According to DFT-r2SCAN, S substituting for Al at the coincidence interface of RuAl(110) with O-terminated α-quartz SiO2(0001) (one solute atom per 1.26 nm², matched at 10:6 surface cells, rotated by 0°, SiO2 strained by 1.1% and -1%) (remark: not checked against measurements; an idealized interface, with no sites tried inside the SiO2; the partner has distorted; may not be fully relaxed; the host has moments that may be an artifact; the interface was relaxed in a higher electronic state; the conductor would break within itself first; the fracture surfaces are metastable; the bare oxygen-rich face may have a lower form) has a surface segregation energy of a substitutional solute from bulk RuAl onto the RuAl fracture surface (< 0 when bound) of -2.46 eV.